Calculated properties

Formula; Symmetry; System; Method; Remark; Result; lab value
monoclinic C2H6Zn; P2_1/c, No. 14; -; r²SCAN+D3(BJ); doubtful: two programs disagree under rVV10; volume 9.3 Å³ per atom; -
LuRhPtAu; Pmmm; -; HISS; -; lowest zone-center optical phonon frequency (negative if imaginary) 99.72 cm-1; -
cubic AlIrMnTa; F-43m, No. 216; under uniaxial strain of +1.5% in the [111] direction, other dimensions fixed; PBEsol; -; lowest zone-center optical phonon frequency (negative if imaginary) 163.0 cm-1; -
orthorhombic AlLa2Pt; Amm2, No. 38; -; PBEsol; -; lowest zone-center optical phonon frequency (negative if imaginary) 45.58 cm-1; -
tetragonal BrO4Sb2Tl; P4/mmm, No. 123; -; GW (G0W0 from PBE); -; "computed min. direct gap 2.529 eV; median optical transition energy 6.259 eV"; -
CuAu-ordered AlAs2Ga; P-4m2, No. 115; (100) biaxial strain, ε = -2.25%; PBEsol; -; volume 22.3 Å³ per atom; -
TiNbZn2; P4/mmm; -1% uniaxial strain along [100]; HSE12; -; volume 15.5 Å³ per atom; -
RuPSe; P21/c; -; HSE06; -; computed band gap E_g 0.82 eV; -
orthorhombic CLu4S2; Cmmm, No. 65; -; MS-B86bl; -; computed band gap E_g 0.00 eV; -
rhombohedral Ba2O9SrW2; R-3m, No. 166; -; PBEsol; doubtful: the cell and its end members may not have kept one structure; mixing enthalpy with respect to R-3m Ba3W2O9 and R-3m Sr3W2O9 -5.242 meV atom⁻¹; -
hexagonal Al4C4Si; -; (0001) biaxial strain, ε = +1.5%; HSE06; -; (0001) out-of-plane strain -0.402 %; -
tetragonal Al2GdZn2; I4/mmm, No. 139; -; r²SCAN; -; magnetic moment 1.43 μB/atom; -
tetragonal thallium lead iodide (TlPbI3); I4/mcm, No. 140; -; DD-r²SCANH; -; computed band gap E_g 2.68 eV; TlPbI3 (Cmcm): band gap = 2.3 eV (indirect)
hexagonal CNb2Sb; P6_3/mmc, No. 194; cell parameters taken from Hf2CSb; r²SCAN; -; DOS within ~0.2 eV of E_F 0.688 states/eV per atom; -
rhombohedral H6IrY; R-3m, No. 166; -; PBEsol; -; computed band gap E_g 1.65 eV; -
tetragonal Pt2Si2TiZr; P-4m2, No. 115; (001) biaxial strain, ε = -3%; sX-LDA; -; volume 16.8 Å³ per atom; -